[RPBE//rev-vdW-DF2] the reaction Ru(EtCp)2* + O* → Ru(EtCp)* + cyclo[C(CH2CH3)(O)CHCHCHCH]* on Ru(0001) (remark: this method puts whole depositions too far uphill): surface reaction energy ΔE, each adsorbate in its own cell = -0.30 eV
[DD-PBE0] H interstitial in 3:1:1 (In:Ga:Zn) amorphous In-Ga-Zn oxide, mean over sites (remark: a learned potential made the glass; leaves out levels buried in the valence band, so may be too shallow): EKS(H, occupied) − EC at charge state -1 = -2.52 eV
[ωB97M-V//ωB97X-D3(BJ)] gaseous FeCl⁻, anion of: iron monochloride: ground-state 2S + 1 value = 5
[optB88-vdW//r²SCAN+rVV10] OH-terminated amorphous Al2O3 (7.2 OH nm⁻²), reaction OH* + BuPO3H2 → O2P(OH)Bu* + H2O (BuPO3H2 = butylphosphonic acid), 1.11 nm² cell (remark: not checked against measurements; one patch of a glass that a learned potential made; other bonds change too; the path is probably at a poor site; the slab has a lower form): E(adsorbed products) − E(separated reactants) = -1.58 eV, reaction energy from the separated reactants to the separated products = -0.56 eV, reaction energy for desorption of the gaseous product = 1.02 eV
[r²SCAN] intact Si–O bond near the amorphous La2O3/amorphous SiO2 interface, 2.7 Å into the amorphous SiO2 from interface 1, total charge 0, reaction: Si-O + H2 → Si-H + H-O (remark: one path at one site in one model; may include a change elsewhere in the stack; not checked against measurements): ΔEIS vs. neutral site + H2(g) = 0.45 eV, saddle-point energy relative to the neutral site and H2 at infinite separation = 2.32 eV, formation energy of the final state from the neutral site and gas-phase H2 = 0.56 eV
[ωB97X-D3(BJ)] gaseous RhOBr, name: bromooxorhodium: vibrational wavenumber in the harmonic approximation (mode 1 out of 3, lowest first) = 108 cm^-1, vibrational wavenumber in the harmonic approximation (mode 2 out of 3, lowest first) = 287 cm^-1, vibrational wavenumber in the harmonic approximation (mode 3 out of 3, lowest first) = 1014 cm^-1
[rev-vdW-DF2//r²SCAN+rVV10] methylated a-SiO2 (SiOCH model) with 2.8 Si-CH3 and 1.4 OH per nm², reaction [C4H9O3P]H* + Ru(EtCp)(dmpd) → [C4H9O3P]Ru(EtCp)* + Hdmpd (Ru(EtCp)(dmpd) = (2,4-dimethylpentadienyl)(ethylcyclopentadienyl)ruthenium) at a full inhibitor layer of butylphosphonic acid (bound by BuPO3H2 + OH* → PC4H10O3* + H2O; 0.7 per nm²), 1.45 nm² cell (remark: not checked against measurements; one patch of a glass that a learned potential made; the slab may have a lower form): E(adsorbed products) − E(separated reactants) = -0.16 eV, reaction energy from the separated reactants to the separated products = 0.77 eV
[PBEsol ΔSCF on r²SCAN+rVV10 geometries] pristine monoclinic HfO2(-111), Hf atom (in Cl3Hf; bonded to 3 Cl, and to 2 O of the surface) of the adsorbed product of the step HfCl4 → HfCl3* + Cl*, coverage 0.76 per nm² (remark: not checked against measurements; the product may have lower forms; less sure for a transition metal in a compound): EB(Hf 4f7/2) − EB(Hf 4f7/2 of Hf bonded to 4 Cl in gas-phase HfCl4) = -2.04 eV
[HSE] hexagonal La2O3 (P-3m1), Sn migration by the interstitial mechanism, path: the lowest for long-range travel within one plane, charge +4 (remark: a rival form or path lies close; not checked against measurements): ΔVm (> 0 if the migration barrier rises under compression) = 8.3 Å3, ∂Em/∂ε_biax in the (001) plane, tensile strain positive = -33 meV/%, minimum strain derivative of the migration barrier over orientations, uniaxial stress along [100] (tensile strain positive) = -41 meV/%, max. dE_m/dε over orientations (uniaxial stress ∥ [100], tensile ε > 0) = 13 meV/%
[transition-state theory on r²SCAN+rVV10] bare Cu(111), reaction C2H5S* + H2O → EtSH + OH* at a full inhibitor layer of ethanethiol (bound by EtSH → C2H5S* + ½ H2; 6.1 per nm²), 1.48 nm² cell, gas at 10 Pa (remark: this method missed its lab check on layers' densities and losses; a lower path may exist): activation energy for reaction out of the adsorbed state from the Arrhenius equation at 250 °C = 0.84 eV, log10(ν / s⁻¹) of the reaction out of the adsorbed state at 250 °C = 9.1, log k (base 10, k in s⁻¹) for the surface reaction from the adsorbed state at 250 °C = 1.0, log10 of the back-reaction rate constant in s⁻¹ at 250 °C = 12.8, log10 of the fraction of impinging molecules that react at 250 °C = -15.5
[detailed balance with unit sticking on rev-vdW-DF2] CH3CHCH2(ads) on TiSi2(021) (C49 structure, Si termination, a < c < b) (remark: this method missed its lab check on binding energies): lg(k_des/s⁻¹) at T = 200 °C = 6.3, lg(k_des/s⁻¹) at T = 300 °C = 8.3, lg(k_des/s⁻¹) at T = 400 °C = 9.6
[r²SCAN+rVV10] HfCp(NMe2)3 adsorbed on bare β-Ga2O3(010), coverage 0.73 per nm², intact (remark: partly dissociated, with a bond stretched by over 18%; the surface is metastable, as it has a lower form; a bond of the surface opens): shortest adsorbate–surface Hf–O distance = 2.09 Å, shortest adsorbate–surface N–Ga distance = 1.96 Å, largest Hf-N bond length change, adsorbed minus free molecule = 0.509 Å, largest Hf-C bond length change, adsorbed minus free molecule = 0.108 Å, largest C-N bond length change, adsorbed minus free molecule = 0.057 Å
[r²SCAN+rVV10] OH-terminated amorphous Ta2O5 (4.7 OH nm⁻²), reaction [C5H13O2Si]* + Ru(tmm)(CO)3 → [C5H13O2Si]Ru(tmm)(CO)2* + CO (Ru(tmm)(CO)3 = tricarbonyl(trimethylenemethane)ruthenium) at a full inhibitor layer of trimethoxy(propyl)silane (bound by Si(nPr)(OMe)3 + H* → SiC5H13O2* + CH4O; 1.6 per nm²), 1.27 nm² cell (remark: not checked against measurements; one patch of a glass that a learned potential made; the slab has a lower form): E(adsorbed products) − E(separated reactants) = 0.92 eV, reaction energy from the separated reactants to the separated products = 1.09 eV
[r²SCAN (VASP)] Ge (P63/mmc), Ga on Ge's site at the I3 (T2) stacking fault on (0001), charge -1, relative to its site in the bulk (remark: not checked against measurements): site energy at 1.2 Å from the fault center (hexagonal stacking) = -0.008 eV, site energy at 2.1 Å from the fault center (cubic stacking) = -0.004 eV, site energy at 4.5 Å from the fault center (cubic stacking) = -0.004 eV, site energy at 5.3 Å from the fault center (hexagonal stacking) = -0.010 eV, site energy at 11.1 Å from the fault center (hexagonal stacking) = -0.002 eV
[LAK on r²SCAN geometries] amorphous indium gallium zinc oxide with an atomic ratio of In:Ga:Zn = 2:1:2, In atom (bonded to 5 O at 2.08 to 2.16 Å), defect-free, quenched sample 2 (remark: such values missed their lab check, which had only other elements; a learned potential made the glass): ¹¹⁵In quadrupolar coupling constant C_Q = 103 MHz
[HSE] m-HfO2 (P21/c) with Zr on 25% of cation sites, layered dopant ordering in contiguous cation planes normal to the polar-phase c axis, stress-free, Hf24Zr8O64 cell: calculated E_gap (counting any defect levels) = 5.5 eV
[LAK on r²SCAN geometries] F-43m SiGe with [In_Ge] = 1.5×10²¹ cm⁻³ (6.25% of Ge sites), ordered alloy, periodic array of neutral dopants, at the undoped r2SCAN lattice, no spin-orbit coupling (remark: not checked against measurements): undoped-host L-valley offset EL − Ec = 0.450 eV
[PBE0-D3(BJ)] gas-phase reaction Ti(OEt)4 + H2S → Ti(OEt)3(SH) + EtOH (remark: not checked against measurements; the saddle lies below the separated products; the barrier from the reactants' complex may be much higher): apparent enthalpy barrier of the single step at 298 K, relative to infinitely separated reactants = 14.8 kJ mol⁻¹, single-step activation entropy from isolated reactants at T = 298 K, p = 1 bar = -174 J/(mol K)
[ωB97M-V/C-PCM//B3LYP-D4] aqueous oxidation of the Si-Si bond of Si(OH)-Si across the dimer of a nine-atom cage cut from Si(100) and capped with H (a cluster model of silicon) by H2O2, 3 further explicit waters, etchant at 1 mol/L, multistep oxidation (remark: this method missed its lab check; the change with temperature is unreliable): decadic logarithm of the Eyring–Polanyi rate per bond in s⁻¹ at 80 °C with etchant at 1 mol dm⁻³ = -3.1
[HSE06-D3(BJ)//r²SCAN+rVV10 with a CCSD(T) cluster correction] otherwise H-terminated Si(001)-(2×1) with nonrebonded SB steps, reaction CH3* + H* → CH4(g) (recombinative desorption) at two neighbouring atoms of a step's edge (Si-CH3 and Ge-H), 4.73 nm² cell (remark: r2SCAN+rVV10 missed its lab check on barriers; a spin crossing wasn't calculated; a state with two lone dangling bonds may have a lower, spin-polarized form): forward activation energy = 3.00 eV
[TASK on r²SCAN+rVV10 geometries] 2H-MoS2 (P63/mmc) with Nb on 2% of the Mo sites (3.7×10²⁰ cm⁻³), bulk layered crystal, periodic array of neutral dopants, at the undoped r2SCAN+rVV10 lattice, no spin-orbit coupling (remark: not checked against measurements): impurity potential seen by holes 0.31 eV from EV at a crystal momentum transfer of 0.46 Å⁻¹ (rms matrix element × V_cell) = 110 eV Å³
[PBEsol with a finer k-mesh on r²SCAN+rVV10 geometries] shorted MIM capacitor with W(110) electrodes and a tetragonal (P42/nmc) HfO2(100) dielectric, 8 cation planes thick, clamped to the polar phase's lattice, pseudocubic indices, fourfold axis in the plane along the polar phase's long axis, bcc W strained to fit the film, abrupt single-domain model (remark: the same calculation in HSE06 missed its lab check): ΦBn averaged over both interfaces = 1.15 eV, hole barrier height averaged over both interfaces = 3.37 eV
[r²SCAN with half a core hole] amorphous indium gallium zinc oxide with an atomic ratio of In:Ga:Zn = 3:1:2, O atom (neighbours Ga at 1.86 Å (which has 4 O), Ga at 1.96 Å (4 O), In at 2.27 Å (5 O), In at 2.57 Å (6 O); 2.08 Å from the defect) at an O vacancy (charge 0; the missing O was bonded to 1 In, 2 Ga and 1 Zn; nearest metals In at 1.7 Å, Ga at 2.0 Å, Zn at 2.1 Å, Ga at 2.2 Å and In at 3.7 Å), 1 eV broadening, energy scale calibrated to ZnO's measured peak (remark: such values missed their lab check; a learned potential made the glass; it may ionize in a larger cell): oxygen K-edge XAS onset (0.25 Mb cross-section threshold) = 531.86 eV, centroid energy of the O K-edge absorption spectrum between 528 and 548 eV = 538.73 eV, energy of the 1st of 3 peaks in the oxygen K-edge X-ray absorption spectrum = 533.7 eV, O K-edge absorption peak energy (2nd of 3 peaks) = 536.9 eV, photon energy at the 3rd of 3 O K-edge absorption maxima = 540.7 eV
[LAK on r²SCAN geometries] amorphous InGaO_x (In/Ga = 1/2), O atom (neighbours Ga at 1.80 Å (which has 3 O), Ga at 1.84 Å (4 O), In at 2.17 Å (6 O); 3.1 Å from the defect) at an O vacancy (charge +1; the missing O was bonded to 1 In and 3 Ga; nearest metals Ga at 1.8 Å, Ga at 1.8 Å, Ga at 2.3 Å, In at 2.8 Å and Ga at 3.1 Å) (remark: a learned potential made the glass; this form is never the stable one in HSE06): integrated s spin density within the atom's PAW sphere = 0.005 electrons, p spin population ρp inside the atom's PAW sphere = 0.038 electrons
[r²SCAN-D4//ωB97X-D3(BJ)] gas-phase dissociative electron attachment e⁻ + ZnMe(OSiMe3) → Zn(OSiMe3) + CH3⁻ (remark: not checked against measurements): 0 K thermochemical threshold energy = 3.20 eV
[transition-state theory on r²SCAN+rVV10] Pt(111) (clean surface), reaction [C2H3O2]* + MoCl5 → Cl* + [C2H3O2]MoCl4* at a full inhibitor layer of acetic acid (bound by AcOH → C2H3O2* + ½ H2; 7.2 per nm²), 1.67 nm² cell, gas at 10 Pa (remark: not checked against measurements; an unconfirmed saddle; each molecule is taken to wait as the bound ion; the adsorbed precursor is ionized, so this holds only at about one per cell; with estimated vibrations): activation energy for reaction out of the adsorbed state from the Arrhenius equation at 400 °C = 2.94 eV, log10(ν / s⁻¹) of the reaction out of the adsorbed state at 400 °C = 11.9, log k (base 10, k in s⁻¹) for the surface reaction from the adsorbed state at 400 °C = -10.1
[CCSD(T)//ωB97X-D3(BJ)] the gas-phase dissociative ionization e⁻ + InMe(NH2) → In(NH2) + CH3⁺ + 2 e⁻ (remark: not checked against measurements): 0 K thermochemical threshold energy = 10.54 eV
[optB88-vdW//rev-vdW-DF2] the reaction MoO2* → MoO* + O* on Si-terminated tetragonal MoSi2(112) precovered with 16.9 Si per nm², 1.24 nm² cell (remark: the same calculation in rev-vdW-DF2 missed its lab check on clean surfaces' barriers; the surface itself rearranges; the layer rearranges into a lower form than its reference; the layer has a lower arrangement that the search missed; the barrier may be far too high, as the path may not begin at the reactant's lowest pose; counts from the reactant's rearranged layer; no saddle was found on the path): E_max(proposed path) − E(adsorbed reactant) = 1.31 eV, peak energy of the proposed pathway relative to the adsorbed products at infinite separation = 1.28 eV
[HISS] interstitial O2 molecule in a-GaZnO with Ga:Zn = 1:1, at a site beside a void where it rests at charge 0 as a triplet O2 molecule, with O bonded to no metal, and O bonded to no metal, Fermi level at the conduction band minimum, against O2 gas (remark: a learned potential made the glass; not checked against measurements, and a related check on crystals missed; without dispersion; one site in one model; includes a lasting rearrangement of the glass): energy required to form the defect in charge state -2 = -1.92 eV
[r²SCAN] amorphous InGaZnO4, O atom (bonded to 1 In, 2 Ga and 1 Zn; to 2 Ga and 1 Zn without the defect; 3.46 Å from the defect) at interstitial H (charge -1; as a hydroxyl; nearest metals Ga at 2.4 Å, Ga at 2.6 Å, Zn at 2.9 Å, In at 2.9 Å and Zn at 3.0 Å) (remark: such values missed their lab check; a learned potential made the glass; it may ionize in a larger cell; metals trap two of the electrons, and in HSE06 such forms are almost never as stable as charge +1; includes a lasting rearrangement of the glass): C_Q(¹⁷O) = 3.75 MHz, η (EFG) = 0.44
[r²SCAN] Si dangling bond (backed by two Si and one O) near the interface of SiO2 on Si(001) (model 3), 0.7 Å into the Si from interface 2, total charge 0, reaction: Si• + H2 → Si-H + H (remark: one path at one site in one model; the released atom ends up bonded, not free; the same calculation in HSE06 missed its lab check): activation barrier in the forward direction = 0.43 eV, reverse barrier = 0.48 eV, reaction energy (negative = exothermic) = -0.05 eV
[PBE0-D3(BJ)//ωB97X-D3(BJ)] gas-phase dissociative ionization e⁻ + SnMe3(NH2) → SnMe3⁺ + NH2 + 2 e⁻ (remark: not checked against measurements): 0 K thermochemical threshold energy = 9.48 eV